First-principles data

Task: estimate the rev-vdW-DF2 result for h-BN ((0001)-plane biaxial strain: -1.5%, cell clamped out of plane).
Answer: energy relative to the unstrained cell 14.36 meV/atom and mean in-plane stress, positive in tension -17.47 GPa